Simulation summary

| Compound | Space group | Theory | Result |
|---|---|---|---|
| hexagonal Rh3 W1 | P6₃/mmc, No. 194 | DFT-PBEsol | D(E) averaged from about 0.2 eV below to about 0.2 eV above EF 0.737 states/eV per atom |
| RbAgHgSe2 | C2/m | DFT-HSE06 | theoretical widest DOS gap near the Fermi level EF 0.828 eV; theoretical occupied-unoccupied gap 0.828 eV |